Relaxed structures from a DFT study of As on Ga's site near the interface of Al2O3 on In0.5Ga0.5As(110)

They can include metastable forms and reference structures, such as a clean host or a free molecule. Learned potentials proposed many of the starting structures, and made any amorphous part.

A periodic cell (Al120As109Ga59H8In48O180, charge +1, net moment 1 μB), relaxed in HSE06:
524
Lattice="11.849 12.4576 0 -11.849 12.4576 0 0.4713 -0.3127 30.4117" pbc="T T T"
As 1.68 16.585 0.143
As 1.657 4.13 0.151
As 1.637 8.226 0.193
As -4.484 8.256 0.181
As 7.359 8.267 0.175
As 1.655 20.687 0.185
As -10.202 12.439 0.312
As 1.65 12.434 0.312
As -4.026 16.581 0.424
As 7.821 16.59 0.426
Ga 3.101 6.187 0.484
Ga 3.124 18.647 0.493
Ga -2.758 14.341 0.63
Ga 9.088 14.361 0.635
Ga -2.969 18.899 0.606
Ga -2.942 6.447 0.654
Ga -2.892 10.014 0.72
Ga 8.953 10.027 0.713
Ga -9.091 10.302 0.817
Ga 2.746 10.29 0.822
As -4.087 12.27 0.832
As 7.767 12.275 0.835
Ga 2.792 14.546 0.861
Ga -9.075 14.558 0.869
H -3.261 12.284 2.105
H 8.596 12.294 2.106
In 0.238 4.131 2.359
In 0.287 8.213 2.44
In 6.052 8.198 2.442
In 0.281 16.545 2.356
In 0.323 20.707 2.435
In -5.763 8.212 2.474
In 0.195 12.347 2.495
In -11.657 12.366 2.495
In -5.734 16.631 2.463
In 6.141 16.619 2.5
As -1.344 18.651 2.455
As -1.342 2.03 2.62
As -1.397 6.196 2.554
As 4.441 6.162 2.587
As -1.38 10.24 2.635
As -7.417 10.257 2.61
As 4.427 10.258 2.616
As -1.336 14.481 2.615
As -7.368 14.572 2.631
As 4.488 14.57 2.625
As 4.467 18.623 2.585
As -1.378 22.699 2.627
In -5.985 12.396 2.695
In 5.867 12.392 2.694
As 1.7 4.113 4.582
Ga -2.792 6.182 4.634
As -4.198 8.24 4.59
As 1.746 8.215 4.623
As 7.607 8.276 4.606
As -10.107 12.397 4.625
As 1.744 12.392 4.625
Ga -2.791 14.444 4.647
Ga 9.027 14.474 4.643
As -4.213 16.523 4.631
As 1.722 16.572 4.579
As 7.681 16.56 4.618
As -2.785 18.638 4.635
As 1.765 20.672 4.619
Ga 3.125 6.147 4.666
Ga -8.754 10.311 4.694
Ga -2.829 10.307 4.656
Ga 3.084 10.296 4.697
Ga 9.05 10.337 4.658
As -4.232 12.401 4.668
As 7.617 12.395 4.669
Ga -8.77 14.511 4.697
Ga 3.093 14.496 4.694
Ga 3.16 18.607 4.662
As -1.465 2.014 6.717
In 0.126 4.095 6.68
As -1.463 6.17 6.721
As 4.457 6.158 6.739
In -5.77 8.234 6.695
In 0.126 8.242 6.68
As -7.361 10.318 6.724
As -1.46 10.329 6.709
As 4.483 10.324 6.726
In -11.7 12.417 6.702
In 0.149 12.393 6.701
As -1.461 14.463 6.727
In 0.151 16.517 6.669
In 6.086 16.549 6.712
As 4.485 18.617 6.732
In 0.148 20.733 6.669
As -1.456 22.796 6.718
In 6.044 8.225 6.75
In -5.784 12.408 6.782
In 6.066 12.411 6.782
As -7.391 14.478 6.758
As 4.467 14.486 6.756
In -5.799 16.556 6.768
As -1.439 18.625 6.795
As 1.697 4.094 8.784
Ga -2.821 6.168 8.808
Ga 3.064 6.168 8.791
As -4.183 8.245 8.778
As 1.708 8.251 8.765
As 7.663 8.254 8.799
Ga -8.756 10.321 8.769
Ga -2.823 10.325 8.781
Ga 3.088 10.318 8.776
Ga 9.025 10.339 8.791
As -10.127 12.4 8.789
As -4.192 12.404 8.845
As 1.723 12.401 8.788
As 7.657 12.411 8.845
Ga -8.773 14.487 8.834
Ga -2.817 14.465 8.821
Ga 3.082 14.484 8.826
Ga 9.033 14.48 8.809
As -4.192 16.537 8.824
As 7.661 16.548 8.803
As 1.703 16.558 8.784
Ga 3.085 18.626 8.772
As 1.712 20.703 8.764
Ga -2.86 18.624 8.872
As 4.464 6.166 10.82
As -7.361 10.323 10.797
As -1.477 10.332 10.844
As 4.486 10.329 10.802
As 4.468 18.624 10.812
As -1.475 22.793 10.848
In 0.137 -0.048 10.88
As -1.469 2.024 10.889
In 0.134 4.089 10.898
As -1.458 6.17 10.887
In -5.787 8.235 10.853
In 6.05 8.238 10.875
In 0.13 8.258 10.864
In -5.808 12.423 10.919
In 0.137 12.402 10.879
In 6.041 12.427 10.918
As -7.41 14.481 10.912
As -1.466 14.479 10.895
As 4.441 14.487 10.906
In -5.805 16.543 10.904
In 0.139 16.54 10.898
In 6.056 16.547 10.881
As -1.45 18.627 10.908
In 0.134 20.721 10.863
Ga 3.112 6.174 12.879
As 1.759 8.261 12.906
Ga -8.684 10.326 12.87
Ga 3.162 10.325 12.874
Ga -2.932 10.351 12.853
Ga 8.916 10.353 12.857
As -10.095 12.372 12.942
As 1.755 12.373 12.941
Ga 3.116 18.633 12.87
As 1.761 20.719 12.905
As 1.764 4.094 12.956
Ga -2.85 6.169 12.954
As -4.235 8.229 12.955
As 7.614 8.23 12.965
As -4.262 12.443 13.018
As 7.586 12.445 13.018
Ga -8.738 14.459 13.027
Ga -2.866 14.484 12.965
Ga 3.115 14.459 13.021
Ga 8.983 14.487 12.957
As -4.24 16.565 13.002
As 1.767 16.552 12.955
As 7.608 16.566 12.989
Ga -2.852 18.626 12.973
In 0.096 8.324 14.934
As -1.576 10.293 14.86
As -7.262 10.396 14.88
As 4.585 10.397 14.883
In 0.003 12.347 14.885
In 11.851 12.348 14.887
In 0.098 20.783 14.934
As -1.576 22.75 14.862
As -1.389 2.055 14.953
In 0.191 4.109 15.039
As -1.417 6.176 14.991
As 4.381 6.168 14.986
In -5.842 8.218 15.045
As -1.388 14.512 14.96
In 0.193 16.564 15.039
As -1.413 18.634 15.001
As 4.384 18.627 14.979
In 6.002 8.218 15.054
In -5.85 16.548 15.104
In 5.999 16.548 15.09
As -7.392 14.462 15.157
As 4.458 14.462 15.153
In -5.614 12.458 15.316
In 6.235 12.458 15.316
Ga 2.606 6.451 16.699
Ga -8.828 10.302 16.736
Ga 3.017 10.301 16.738
Ga 2.611 18.908 16.694
Ga -2.918 10.277 16.932
Ga 8.93 10.276 16.934
As -10.224 12.368 16.919
As 1.626 12.37 16.919
Ga -2.838 6.052 17.005
Ga -9.046 14.492 17.027
Ga 2.805 14.493 17.024
As -3.951 16.326 16.96
As 7.894 16.331 16.95
Ga -2.837 18.506 17.012
As 1.37 8.483 17.141
As 1.375 20.94 17.139
As -4.277 8.09 17.172
As 7.572 8.088 17.176
Ga 9.534 14.285 17.244
As 1.481 4.253 17.326
Ga -2.303 14.276 17.258
As 1.485 16.712 17.325
As -4.032 12.456 17.441
As 7.818 12.457 17.441
H -7.877 10.404 18.003
H 3.967 10.402 18.006
H -4.735 16.445 18.248
H 7.109 16.445 18.238
O 3.578 6.634 18.336
O -1.523 9.978 18.298
O 3.582 19.09 18.332
O -1.523 22.431 18.298
O -1.09 2.79 18.438
O -1.081 15.255 18.442
O -1.897 5.533 18.845
O -1.895 17.992 18.85
O -8.459 13.908 18.901
O 3.391 13.909 18.9
Al -0.553 4.399 19.06
O -1.388 12.917 19.056
O 10.458 12.91 19.063
O -6.874 16.516 19.146
O 4.978 16.515 19.145
Al -0.545 16.864 19.069
Al -0.87 11.328 19.219
Al 10.98 11.324 19.219
Al -9.756 12.591 19.289
Al 2.094 12.593 19.288
Al 3.788 5.281 19.412
Al 3.791 17.738 19.409
Al 3.855 7.846 19.579
Al -4.816 8.439 19.621
Al 7.031 8.439 19.624
O -6.69 9.021 19.585
O 5.158 9.022 19.587
Al 3.857 20.302 19.576
Al -2.119 9.096 19.733
O -3.808 9.866 19.696
O 8.04 9.866 19.697
O 0.79 11.17 19.731
Al -2.12 21.552 19.735
O 0.791 23.624 19.731
O -3.095 7.652 19.871
O -3.098 20.11 19.875
Al -0.701 1.798 19.95
Al -0.697 14.26 19.952
Al -7.836 15.136 19.998
Al 4.015 15.136 19.997
O -5.589 11.561 20.074
O 6.26 11.561 20.075
O 2.773 4.08 20.237
O 2.774 16.538 20.235
O 1.094 1.354 20.268
Al -2.858 6.019 20.25
O 2.292 8.366 20.349
Al -6.999 10.608 20.337
Al 4.849 10.609 20.338
O -8.654 11.273 20.253
O 3.194 11.275 20.254
O 1.096 13.813 20.269
Al -2.86 18.477 20.253
O 2.292 20.82 20.347
O 0.72 5.712 20.429
O -5.923 14.751 20.426
O 5.928 14.751 20.426
Al -5.62 16.468 20.407
Al 6.231 16.468 20.407
O 0.716 18.164 20.424
O -4.509 5.375 20.538
O 4.517 6.499 20.525
Al 1.882 10.105 20.54
O -4.51 17.833 20.54
O 4.519 18.955 20.522
Al 1.884 22.559 20.539
O -0.92 3.596 20.716
O -0.575 8.529 20.68
O -0.918 16.054 20.721
O -0.575 20.982 20.68
O -1.786 10.725 20.773
O 10.063 10.721 20.774
Al -3.761 11.191 20.773
Al 8.09 11.191 20.774
Al -5.542 13.126 20.768
Al 6.308 13.126 20.768
Al 0.786 7.395 20.908
Al 0.785 19.849 20.904
O -3.814 12.973 21.119
O 8.036 12.972 21.121
O -5.158 7.94 21.394
O 6.689 7.941 21.397
Al 1.654 4.617 21.494
Al 1.655 17.072 21.492
Al 5.928 6.317 21.609
Al 5.929 18.774 21.607
O -1.188 13.651 21.694
O 10.661 13.654 21.695
O -8.313 14.595 21.679
O 3.537 14.595 21.677
Al 1.843 1.784 21.792
Al 1.845 14.241 21.793
O -2.025 5.923 21.866
O -6.415 16.958 21.922
O 5.436 16.958 21.922
O -2.026 18.379 21.867
Al -0.676 9.938 21.981
Al -0.674 22.394 21.98
O -6.879 10.181 22.11
O 4.969 10.182 22.111
O -6.619 12.864 22.083
O 5.232 12.865 22.084
Al -1.636 4.189 22.231
O 1.181 9.956 22.155
Al -2.844 13.858 22.235
Al 9.005 13.86 22.235
Al -1.639 16.646 22.233
O 1.183 22.411 22.154
O -4.102 10.478 22.404
O 7.746 10.478 22.404
O 1.128 3.2 22.518
Al -5.403 9.248 22.55
O 1.131 15.656 22.519
Al 6.445 9.249 22.551
O -3.11 15.591 22.608
O 8.741 15.593 22.608
O 2.612 5.434 22.726
O 0.565 7.083 22.72
O 2.614 17.891 22.722
O 0.565 19.536 22.716
Al -1.224 7.146 22.999
O -10.444 12.96 22.962
O 1.405 12.959 22.963
Al -7.039 14.424 22.996
Al 4.811 14.425 22.995
Al -1.223 19.604 22.995
Al -0.39 12.873 23.058
Al 11.459 12.874 23.058
O 5.185 6.587 23.176
O -1.433 8.873 23.192
Al -7.099 11.6 23.241
Al 4.75 11.602 23.242
O 5.185 19.045 23.174
O -1.43 21.331 23.192
Al 4.309 5.024 23.339
O -0.816 11.236 23.299
O 11.034 11.236 23.297
Al 4.311 17.482 23.337
O -0.723 4.378 23.716
Al 1.953 9.66 23.718
O -2.918 12.888 23.714
O 8.933 12.889 23.715
O -0.723 16.833 23.715
Al 1.955 22.118 23.718
O 2.881 8.18 23.835
O 2.881 20.636 23.833
Al 1.955 6.617 23.917
O -5.41 14.419 23.89
O 6.441 14.421 23.889
Al 1.956 19.074 23.914
Al -3.904 11.382 23.955
Al 7.945 11.384 23.955
O -7.582 15.869 24.046
O 4.267 15.869 24.044
O -8.655 10.895 24.133
O 3.191 10.898 24.133
Al -4.259 15.749 24.109
Al 7.592 15.751 24.109
O -5.722 8.724 24.181
O 6.125 8.725 24.182
O -5.603 11.682 24.195
O 6.246 11.684 24.196
O -7.767 13.189 24.164
O 4.082 13.19 24.163
Al 0.459 2.989 24.293
Al 0.46 15.444 24.293
O -0.675 1.553 24.369
Al 4.515 7.644 24.403
O -0.676 14.01 24.368
Al 4.517 20.102 24.401
Al -9.511 13.02 24.484
Al 2.339 13.017 24.485
O -1.733 6.7 24.616
Al -1.139 10.037 24.601
O -1.733 19.157 24.612
Al -1.138 22.495 24.6
O -4.923 17.2 24.658
O 6.926 17.201 24.658
O 3.587 6.024 24.911
O 0.688 9.685 24.916
O 3.587 18.481 24.908
O 0.689 22.143 24.914
O 2.053 2.235 24.961
O -2.987 10.277 24.959
O 8.862 10.277 24.957
O 2.053 14.69 24.962
Al -2.349 13.733 25.223
Al 9.503 13.735 25.223
Al -0.623 5.33 25.255
Al -5.854 13.126 25.267
Al 5.999 13.13 25.265
O -3.037 15.366 25.349
O 8.814 15.368 25.35
Al -0.622 17.787 25.25
O 0.897 6.391 25.39
O 0.897 18.849 25.386
Al -8.163 15.24 25.576
Al 3.687 15.239 25.574
O 0.233 16.293 25.849
O 0.233 3.836 25.851
Al -5.304 8.496 25.896
Al 6.544 8.495 25.897
Al -8.535 11.027 25.969
Al 3.312 11.024 25.97
O -9.803 12.257 26.038
O 2.047 12.257 26.04
O -4.141 12.922 25.956
O 7.709 12.922 25.955
O -4.332 7.001 26.07
Al -2.583 7.021 26.146
O -7.036 8.166 26.12
O 4.813 8.164 26.123
O -4.334 19.458 26.069
Al -2.585 19.477 26.14
O -6.93 11.46 26.309
O 4.916 11.455 26.31
O -6.842 14.255 26.339
O 5.008 14.254 26.338
Al -5.008 17.757 26.286
Al 6.843 17.758 26.287
O -1.082 10.311 26.379
O -1.082 22.769 26.378
Al 3.774 5.608 26.639
Al 3.775 18.066 26.636
O 2.987 3.983 26.735
O 2.988 16.441 26.732
O -1.661 18.094 26.745
O -1.659 5.64 26.752
O 2.514 9.707 26.822
Al 0.649 9.942 26.768
Al -2.874 10.09 26.78
Al 8.974 10.092 26.777
O 2.515 22.166 26.82
Al 0.651 22.402 26.765
O -4.72 9.807 26.916
O 7.129 9.806 26.916
O -1.77 13.864 26.873
O 10.079 13.862 26.874
O 5.364 5.427 27.075
Al 1.175 6.81 27.135
Al -2.877 15.494 27.149
O 5.364 17.889 27.072
Al 1.177 19.268 27.13
Al 1.315 3.664 27.239
Al 8.972 15.495 27.151
Al 1.318 16.12 27.236
O -2.406 8.36 27.273
O -2.406 20.818 27.266
O 2.891 6.959 27.432
O 2.892 19.417 27.429
Al 3.73 8.561 27.509
O -4.131 16.749 27.483
O 7.718 16.749 27.483
Al 3.731 21.02 27.506
O 0.298 8.269 27.58
O 0.299 20.727 27.576
Al -6.1 10.722 27.682
Al 5.748 10.721 27.682
Al -3.94 12.787 27.716
Al 7.91 12.788 27.715
O 0.938 1.973 27.814
Al -10.095 12.777 27.811
Al 1.755 12.777 27.811
O 0.938 14.432 27.814
O 0.737 5.262 27.942
O 0.738 17.72 27.939
O -2.784 11.46 27.972
O 0.496 11.459 27.957
O 9.064 11.458 27.971
O 0.497 23.914 27.956
Al -6.896 13.653 28.079
Al 4.955 13.654 28.078
Al -0.77 1.849 28.23
O -8.465 13.005 28.249
O 3.384 13.009 28.25
Al -0.769 14.307 28.228
O -1.455 3.497 28.305
Al -0.999 5.199 28.335
O -5.573 12.321 28.294
O 6.276 12.32 28.292
O -3.812 14.433 28.272
O 8.037 14.433 28.271
O -1.456 15.955 28.306
Al -0.997 17.655 28.325
O -7.116 9.57 28.475
O 4.735 9.568 28.477
Al -1.192 8.243 28.606
Al -1.191 20.705 28.595
Al -1.133 11.472 28.765
Al 10.716 11.474 28.763
Al -4.906 15.758 28.846
Al 6.946 15.759 28.852
O -6.421 15.005 29.031
O 5.429 15.006 29.03
O -1.342 6.594 29.338
O -1.352 19.053 29.322
O -1.271 9.804 29.475
O -1.156 13.161 29.491
O 10.693 13.159 29.49
O -1.275 22.26 29.472
H 4.665 5.881 29.763
H 4.669 18.342 29.756
